Relaxed structures from a DFT study of C on O's site next to Ge on Al's site in Al2O3 (R-3c)

They can include metastable forms, forms that only their symmetry keeps from distorting, and reference structures, such as a clean host or a free molecule. Many lattices were held, and may come from another functional. Learned potentials proposed many of the starting structures, and made any amorphous part.

A supercell with the defect (75 Al, 1 C, 1 Ge and 113 O atoms, charge +1, net moment 2 μB), relaxed in HSE06:
190
Lattice="4.7596 10.9917 -4.3321 7.1393 -9.6178 -4.3321 -11.8989 -1.374 -4.3321" pbc="T T T"
Al -0.004 -0.009 -11.062
Al -0.001 -2.751 -10.583
Al -2.381 1.376 -10.574
Al 2.381 1.372 -10.586
O 1.651 -2.86 -9.751
O 4.034 -1.262 -9.761
O 1.457 -0.002 -9.75
O 6.218 0.002 -9.755
O 4.033 1.262 -9.757
O -3.107 -5.38 -9.74
O -0.921 -4.126 -9.746
O -3.106 -2.86 -9.747
O -0.729 -1.264 -9.746
O -3.299 0.002 -9.743
O -0.729 1.262 -9.744
O -3.109 2.863 -9.739
O 1.649 2.86 -9.748
O -0.924 4.124 -9.741
O -3.11 5.388 -9.747
Al -4.748 -5.471 -8.885
Al 0.005 -5.495 -8.9
Al -2.38 -1.375 -8.906
Al 2.385 -1.373 -8.919
Al 7.138 -1.363 -8.909
Al 0 2.748 -8.904
Al 4.76 2.747 -8.914
Al -4.759 2.75 -8.904
Al -2.382 6.874 -8.91
Al -2.372 -4.119 -8.42
Al 2.37 -4.115 -8.429
Al -4.751 0.004 -8.423
Al 0.001 -0.006 -8.425
Al 4.768 0.002 -8.437
Al 9.514 -0.006 -8.41
Al -2.379 4.122 -8.418
Al 2.381 4.124 -8.424
Al -4.761 8.237 -8.423
Al -4.763 -8.256 -8.347
O -3.835 -9.625 -7.57
O -1.654 -8.356 -7.585
O -6.419 -8.349 -7.563
O -4.039 -6.754 -7.572
O 0.725 -6.759 -7.582
O -6.216 -5.501 -7.589
O -1.458 -5.497 -7.58
O 3.285 -5.49 -7.581
O -4.026 -4.234 -7.578
O 0.726 -4.234 -7.582
O 5.478 -4.231 -7.581
O -6.4 -2.644 -7.587
O -1.65 -2.636 -7.582
O 3.114 -2.638 -7.587
O 7.869 -2.626 -7.584
O -3.834 -1.373 -7.58
O 0.925 -1.381 -7.59
O 5.687 -1.37 -7.589
O 10.441 -1.378 -7.574
O -6.405 -0.114 -7.587
O -1.646 -0.111 -7.576
O 3.12 -0.118 -7.607
O 7.869 -0.108 -7.582
O -4.028 1.487 -7.576
O 0.728 1.484 -7.587
O 5.496 1.488 -7.591
O 10.243 1.485 -7.574
O -6.214 2.746 -7.581
O -1.453 2.748 -7.573
O 3.306 2.745 -7.59
O 8.058 2.754 -7.579
O -4.029 4.009 -7.576
O 0.73 4.008 -7.578
O 5.486 4.013 -7.583
O -6.411 5.604 -7.58
O -1.65 5.607 -7.578
O 3.107 5.609 -7.578
O -3.838 6.868 -7.587
O 0.922 6.87 -7.581
O -6.413 8.133 -7.585
O -1.652 8.132 -7.589
O -4.035 9.729 -7.592
Al 2.386 1.36 -6.789
Al -7.149 -6.862 -6.728
Al -2.376 -6.868 -6.735
Al 2.365 -6.877 -6.74
Al 0.001 -2.752 -6.745
Al -4.756 -2.749 -6.739
Al 4.767 -2.735 -6.744
Al 9.518 -2.743 -6.736
Al -7.13 1.371 -6.741
Al -2.379 1.374 -6.745
Al 7.141 1.375 -6.739
Al -4.76 5.495 -6.742
Al 0.001 5.495 -6.747
Al 4.758 5.497 -6.737
Al -2.381 9.617 -6.749
Al 2.378 -9.615 -6.26
Al -0.003 -5.495 -6.255
Al 4.681 -5.464 -6.257
Al -7.135 -1.374 -6.263
Al -2.385 -1.379 -6.264
Al 2.395 -1.394 -6.282
Al 7.147 -1.375 -6.263
Al -4.757 2.748 -6.255
Al 0.008 2.748 -6.26
Al 4.776 2.752 -6.273
Al -2.38 6.873 -6.267
Al 2.379 6.867 -6.256
Al 7.136 6.876 -6.253
Al -4.761 -5.495 -6.245
Al -9.485 2.773 -6.245
O 1.685 0.093 -5.469
O 4.031 -9.73 -5.415
O 1.65 -8.13 -5.42
O 6.395 -8.138 -5.357
O -0.924 -6.869 -5.416
O 3.827 -6.863 -5.408
O -3.109 -5.609 -5.412
O 1.647 -5.604 -5.413
O 6.379 -5.606 -5.416
O -5.491 -4.01 -5.417
O -0.731 -4.011 -5.412
O 4.017 -3.998 -5.409
O 6.221 -2.753 -5.42
O -8.071 -2.74 -5.421
O -3.303 -2.749 -5.415
O 1.455 -2.746 -5.416
O -10.267 -1.464 -5.434
O -5.488 -1.486 -5.419
O -0.732 -1.498 -5.423
O 4.044 -1.491 -5.427
O -7.874 0.114 -5.425
O -3.099 0.11 -5.409
O 6.427 0.109 -5.42
O -10.443 1.422 -5.369
O -5.679 1.372 -5.416
O -0.904 1.369 -5.399
O 3.874 1.36 -5.441
O -7.857 2.637 -5.414
O -3.099 2.635 -5.408
O 1.671 2.64 -5.428
O 6.416 2.636 -5.417
O -5.486 4.234 -5.414
O -0.726 4.228 -5.399
O 4.038 4.229 -5.418
O -3.305 5.502 -5.42
O 1.455 5.493 -5.41
O 6.217 5.499 -5.413
O -0.73 6.761 -5.418
O 4.027 6.752 -5.411
O 1.646 8.353 -5.417
O 6.403 8.366 -5.416
O 3.818 9.588 -5.395
Al -2.383 -4.123 -4.573
Al 2.368 -4.117 -4.564
Al 0.039 -0.051 -4.635
Al -9.513 -0.001 -4.566
Al -4.762 -0.002 -4.576
Al 4.798 -0.025 -4.582
Al -2.393 4.141 -4.589
Al 2.396 4.126 -4.585
Al 4.76 8.224 -4.557
Al 4.727 -8.243 -4.547
Al 2.501 1.349 -4.186
Al 2.371 -6.861 -4.089
Al -0.007 -2.76 -4.092
Al 4.756 -2.751 -4.091
Al -4.761 -2.749 -4.095
Al -7.138 1.374 -4.092
Al -2.383 1.357 -4.101
Al -0.016 5.535 -4.109
Al 4.765 5.491 -4.091
O -4.03 -1.26 -3.253
O 0.725 -1.254 -3.251
O -6.217 0 -3.255
O 3.327 -0.014 -3.269
C 0.738 1.399 -3.279
O 3.109 2.866 -3.259
O 3.103 -5.379 -3.246
O 0.918 -4.118 -3.245
O -1.652 -2.855 -3.247
O 3.105 -2.856 -3.249
O -1.431 0.017 -3.226
O -4.027 1.262 -3.249
O -1.707 2.882 -3.222
O 0.908 4.192 -3.214
O 3.107 5.381 -3.248
Al -2.399 -1.386 -2.401
Al 2.383 -1.367 -2.416
Ge -0.05 2.826 -2.375
Al -0.05 -0.065 -1.856

A supercell with the defect (75 Al, 1 C, 1 Ge and 113 O atoms, charge +1), relaxed in HSE06:
190
Lattice="4.7596 10.9917 -4.3321 7.1393 -9.6178 -4.3321 -11.8989 -1.374 -4.3321" pbc="T T T"
Al 0.002 0.006 -11.077
Al -2.38 1.375 -10.598
Al 2.385 1.365 -10.593
Al 0.081 -2.72 -10.549
O -3.024 -5.346 -9.753
O 1.756 -2.797 -9.827
O 4.057 -1.252 -9.754
O -3.3 -0.003 -9.752
O -0.73 1.269 -9.751
O -3.109 2.857 -9.768
O -0.926 4.118 -9.757
O -3.109 5.38 -9.772
O -3.032 -2.902 -9.748
O -0.713 -1.265 -9.721
O 1.458 0.009 -9.748
O 6.226 0.009 -9.739
O 4.034 1.264 -9.747
O 1.642 2.85 -9.75
O -0.5 -4.013 -9.2
Al 0.143 -5.711 -8.897
Al -4.749 -5.49 -8.9
Al -2.383 -1.361 -8.908
Al 7.122 -1.371 -8.911
Al 2.418 -1.344 -8.924
Al -4.754 2.751 -8.924
Al -0.001 2.761 -8.906
Al 4.754 2.755 -8.905
Al -2.383 6.863 -8.92
Al 2.422 -4.082 -8.493
Al -4.77 -8.245 -8.431
Al -2.352 -4.162 -8.357
Al -4.765 0.004 -8.427
Al -0.011 0.048 -8.437
Al 4.772 0.017 -8.422
Al 9.525 -0.005 -8.401
Al -2.371 4.119 -8.444
Al 2.38 4.129 -8.414
Al -4.754 8.236 -8.427
C 0.557 -4.097 -7.824
O -3.846 -9.621 -7.589
O -6.418 -8.357 -7.595
O -1.664 -8.385 -7.581
O 0.724 -6.854 -7.587
O -4.05 -6.763 -7.589
O -6.222 -5.494 -7.591
O 3.296 -5.488 -7.604
O -4.029 -4.236 -7.58
O 5.48 -4.232 -7.589
O -6.416 -2.641 -7.583
O 3.121 -2.599 -7.591
O 7.811 -2.64 -7.597
O -3.859 -1.372 -7.587
O 5.681 -1.36 -7.578
O 0.921 -1.274 -7.553
O -6.414 -0.118 -7.587
O -1.658 -0.104 -7.582
O 3.117 -0.093 -7.584
O 7.878 -0.124 -7.558
O -4.02 1.479 -7.59
O 0.731 1.505 -7.581
O 5.493 1.494 -7.578
O 10.249 1.479 -7.571
O -6.212 2.734 -7.598
O 8.062 2.745 -7.589
O -1.453 2.75 -7.588
O 3.303 2.755 -7.574
O -4.014 3.999 -7.616
O 0.729 4.015 -7.577
O 5.487 4.02 -7.584
O -1.645 5.603 -7.598
O 3.099 5.613 -7.561
O -3.821 6.857 -7.612
O 0.915 6.879 -7.568
O -6.415 8.131 -7.582
O -1.652 8.129 -7.585
O -4.034 9.715 -7.579
O -1.539 -5.581 -7.545
O -1.737 -2.592 -7.518
O 10.456 -1.415 -7.5
O -6.416 5.598 -7.541
Al -7.147 -6.87 -6.757
Al 9.399 -2.751 -6.829
Ge -0.017 -2.682 -6.756
Al -7.13 1.362 -6.751
Al -4.729 5.476 -6.774
Al -2.421 -6.915 -6.721
Al 2.372 -6.858 -6.747
Al -4.775 -2.754 -6.736
Al 4.765 -2.743 -6.748
Al -2.367 1.381 -6.742
Al 2.38 1.389 -6.738
Al 7.141 1.379 -6.741
Al -0.004 5.497 -6.749
Al 4.755 5.496 -6.734
Al -2.379 9.606 -6.734
Al 2.38 -9.61 -6.253
Al -4.769 -5.497 -6.254
Al -0.097 -5.493 -6.297
Al 4.756 -5.488 -6.268
Al -7.144 -1.384 -6.258
Al 2.418 -1.341 -6.26
Al -9.509 2.739 -6.259
Al -4.732 2.713 -6.291
Al 0.002 2.75 -6.26
Al 4.76 2.751 -6.256
Al -2.372 6.871 -6.277
Al 7.136 6.871 -6.268
Al -2.444 -1.352 -6.246
Al 7.13 -1.36 -6.246
Al 2.379 6.872 -6.241
O 1.607 -5.567 -5.489
O -5.433 4.183 -5.476
O 4.031 -9.731 -5.407
O 1.649 -8.122 -5.411
O 6.403 -8.13 -5.419
O -0.94 -6.877 -5.403
O 3.823 -6.856 -5.422
O -3.135 -5.612 -5.39
O 6.419 -5.594 -5.427
O -5.494 -4.01 -5.421
O -0.765 -4.005 -5.357
O 4.025 -4 -5.428
O -8.068 -2.754 -5.425
O -3.322 -2.742 -5.399
O 1.449 -2.726 -5.427
O 6.234 -2.746 -5.418
O -10.256 -1.493 -5.417
O -5.495 -1.486 -5.414
O -0.744 -1.484 -5.421
O 4.043 -1.48 -5.414
O -7.878 0.094 -5.415
O -3.115 0.117 -5.407
O 1.659 0.118 -5.407
O 6.416 0.112 -5.41
O -10.442 1.378 -5.417
O -5.682 1.354 -5.427
O -0.915 1.368 -5.415
O 3.84 1.379 -5.412
O -7.863 2.601 -5.43
O -3.095 2.623 -5.426
O 1.65 2.639 -5.412
O 6.414 2.636 -5.42
O -0.728 4.23 -5.416
O 4.028 4.239 -5.405
O -3.278 5.49 -5.438
O 1.46 5.499 -5.398
O 6.214 5.501 -5.417
O -0.732 6.756 -5.425
O 4.03 6.762 -5.394
O 1.655 8.35 -5.379
O 6.406 8.348 -5.411
O 3.833 9.609 -5.386
Al 4.751 -8.238 -4.579
Al 2.37 -4.133 -4.591
Al -9.538 -0.012 -4.574
Al -4.761 -0.003 -4.566
Al 0.014 0.018 -4.558
Al 4.761 0.004 -4.567
Al -2.385 4.109 -4.581
Al 2.376 4.117 -4.578
Al 4.768 8.236 -4.553
Al -2.418 -4.123 -4.546
Al 2.371 -6.878 -4.1
Al 4.753 -2.75 -4.094
Al -4.77 -2.741 -4.087
Al -7.158 1.288 -4.088
Al -2.381 1.372 -4.087
Al 2.385 1.377 -4.089
Al -0.025 5.479 -4.114
Al 4.769 5.494 -4.086
Al -0.024 -2.763 -4.043
O 3.094 -5.385 -3.275
O 3.093 -2.859 -3.265
O -1.651 2.86 -3.252
O 3.11 2.87 -3.251
O 0.917 -4.124 -3.249
O -1.665 -2.85 -3.221
O -4.031 -1.262 -3.239
O 0.719 -1.267 -3.248
O -6.213 -0.027 -3.246
O -1.456 -0.008 -3.247
O 3.299 0.001 -3.249
O -4.032 1.262 -3.246
O 0.731 1.265 -3.245
O 0.932 4.137 -3.243
O 3.133 5.419 -3.201
Al -2.391 -1.369 -2.387
Al 2.377 -1.374 -2.409
Al 0.001 2.752 -2.409
Al -0.008 -0.004 -1.913
